First-principles data

Crystal, Space group, Theory, Mean atomic volume [Å³ per atom]
CaCr4C4, I4/m, revTPSS, 10.6
CsCl-type LaIn, -, r2SCAN+rVV10, 30.4